DFT results

MACE-MPA-0 (machine-learned potential) gives Ca2LaNi [#99] a bulk modulus of 25 GPa.